First-principles data

amorphous SiO2 with 4.1 Si-CH3 per nm², band of the C-H stretch of CH3 bonded to Si (one mode per cell), lateral cell size 1.5 nm² by DFT (PBEsol) (remark: not checked against measurements; one small patch, and a learned potential made the glass) -> absolute IR intensity A per cell (E-field perpendicular to the surface) 1.1 km/mol
Si(111), with one H on each top Si atom, band of the antisymmetric deformation of CH3 bonded to C (mixed with the scissor of CH2 bonded to C and N; 7 modes per cell) at the reacting site after the step Si-H* + Hf(NEtMe)4 → Si-Hf(NEtMe)3* + HNEtMe, 1.2 nm² cell by DFT (PBEsol) (remark: not checked against measurements; the product may have lower forms; rough, from few k-points) -> per-cell infrared absorption intensity summed over x and y in the surface plane 38 km/mol
Ge(100)-2×1 saturated with one OH and one H per dimer (OH groups aligned on one side of the row), band of the bend of OH bonded to Ge (the lower in wavenumber of 2 such; one mode per cell) at the reacting site after the step O-H* + SiMe3(NMe2) → O-SiMe3* + HNMe2, lateral cell size 1.3 nm² by DFT (PBEsol) (remark: not checked against measurements; the product may have lower forms) -> absolute IR intensity A per cell (E-field perpendicular to the surface) 54 km/mol
(0001) face of beta-Si₃N₄ carrying 6.0 NH₂ sites and 6.0 NH sites per nm², band of the bend of NH bonded to Hf and Si (one mode per cell) at the reacting site after the step N-H* + Hf(MeCp)2Me(OMe) → N-Hf(MeCp)2(OMe)* + CH4, lateral cell size 1.5 nm² by DFT (PBEsol) (remark: not checked against measurements; the product may have lower forms) -> absolute IR intensity A per cell (E-field perpendicular to the surface) 40 km/mol
hydroxylated m-HfO₂(1̄11) with 2.3 terminal and 2.3 bridging OH groups per nm², band of the bend of OH bonded to two Hf (mixed with the skeletal bend at OH bonded to two Hf; symmetric Hf-O stretch of OH bonded to two Hf; the 5th highest in wavenumber of 5 such; 2 modes per cell) at the reacting site after the step O-H* + HfBr4 → O-HfBr3* + HBr, lateral cell size 1.3 nm² by rev-vdW-DF2 (remark: not checked against measurements; the product may have lower forms; less sure, as it couples to atoms that were held) -> absolute IR intensity A per cell (E-field perpendicular to the surface) 11 km/mol
clean Ru(0001), band of the in-plane vibration of H bonded to three Ru (the lower in wavenumber of 2 such; one mode per cell) at the reacting site after the step NH3 → NH2* + H* (NH3 dissociates at a bond to H), lateral cell size 1.0 nm² by rev-vdW-DF2 (remark: not checked against measurements; the product may have lower forms) -> absolute IR intensity A per cell (E-field perpendicular to the surface) 0.1 km/mol
α-Al₂O₃(0001) (hydroxylated, bridging OH: 15.3 nm⁻²), band of the O-H stretch of OH bonded to two Al (the lower in wavenumber of 2 such; one mode per cell) at the reacting site before the step O-H* + SiCl4 → O-SiCl3* + HCl, lateral cell size 1.4 nm² by rev-vdW-DF2 (remark: not checked against measurements) -> absolute IR intensity A per cell (E-field perpendicular to the surface) 6.2 km/mol